Cd6ZnS7 in I-4m2, neutral S vacancy (site 3 of 4), 28-atom cell, from the pure elements; MACE-MPA-0 (machine-learned potential); energy of formation: 2.47 eV